With r2SCAN meta-GGA, we obtain for Ga3InO6 (space group R-3, #148) an E_form of -1.9 eV per atom.

With r2SCAN+SOC, we obtain for RuTi5 (space group Cmmm, #65) (+1% strain applied along the [100] axis) a density of states within about 0.2 eV of the Fermi energy of 1.118 states/eV per atom, an E(ε) − E(0) of 0.913 meV/atom and a σ (uniaxial, tension positive) of 1.819 GPa.